Simulation summary

1. orthorhombic RbPa2Se5 (Immm): r2SCAN+rVV10 size of the spin moment per protactinium atom with spin-orbit interaction included 0.45 μ_B
2. tetragonal Co2RhPt (P4/mmm): DFT-r2SCAN size of the spin moment per cobalt atom with spin-orbit interaction included 2.21 μ_B, size of the spin moment per rhodium atom with spin-orbit interaction included 0.95 μ_B, size of the spin moment per platinum atom with spin-orbit interaction included 0.35 μ_B, total spin magnetic moment with spin-orbit coupling 5.45 μB per formula unit
3. tetragonal Li2NiSnO4 (I-4m2): r2SCAN+U size of the spin moment per nickel atom with spin-orbit interaction included 1.67 μ_B
4. CsScAmSe5 (Cmcm): r2SCAN+rVV10 size of the spin moment per americium atom with spin-orbit interaction included 5.54 μ_B
5. monoclinic Cs2Ag2PuSe4 (C2/m): r2SCAN+rVV10 size of the spin moment per plutonium atom with spin-orbit interaction included 4.10 μ_B
6. Tl2CmP2S7 (C2/m): r2SCAN+rVV10 size of the spin moment μ_S per curium atom with spin-orbit interaction included 6.56 μ_B
7. Mn2PtAl (I-4m2): DFT-r2SCAN size of the spin moment per manganese atom with spin-orbit interaction included 3.69 μ_B
8. YbUSi2O7 (C2): r2SCAN+U size of the spin moment per ytterbium atom with spin-orbit interaction included 0.33 μ_B, size of the spin moment per uranium atom with spin-orbit interaction included 1.92 μ_B, total spin magnetic moment with spin-orbit coupling 1.99 μB per formula unit
9. trigonal KPuSnF6 (P3): r2SCAN+U size of the spin moment per plutonium atom with spin-orbit interaction included 4.35 μ_B
10. monoclinic VPd5Pt4 (C2/m): DFT-r2SCAN size of the spin moment per vanadium atom with spin-orbit interaction included 1.18 μ_B
11. trigonal Cs2PaCl6 (P-3m1): r2SCAN+rVV10 size of the spin moment per protactinium atom with spin-orbit interaction included 0.85 μ_B, total spin magnetic moment with spin-orbit coupling 0.94 μB per formula unit
12. triclinic OsCl4F2 (P-1): r2SCAN+rVV10 size of the spin moment per osmium atom with spin-orbit interaction included 0.85 μ_B, total spin magnetic moment with spin-orbit coupling 1.90 μB per formula unit
13. monoclinic KLi2UCl6 (C2/c): r2SCAN+U size of the spin moment per uranium atom with spin-orbit interaction included 2.61 μ_B, total spin magnetic moment with spin-orbit coupling 2.90 μB per formula unit
14. orthorhombic Ba3UTe7 (Imm2): r2SCAN+rVV10 size of the spin moment per uranium atom with spin-orbit interaction included 1.96 μ_B, total spin magnetic moment with spin-orbit coupling 1.92 μB per formula unit
15. monoclinic Ce2MnCoSb2O2 (Pm): DFT-r2SCAN size of the spin moment per cerium atom with spin-orbit interaction included 0.77 μ_B, size of the spin moment per manganese atom with spin-orbit interaction included 3.87 μ_B, size of the spin moment per cobalt atom with spin-orbit interaction included 1.90 μ_B
16. triclinic RbAlUS4 (P-1): r2SCAN+rVV10 size of the spin moment per uranium atom with spin-orbit interaction included 1.81 μ_B, total spin magnetic moment with spin-orbit coupling 1.90 μB per formula unit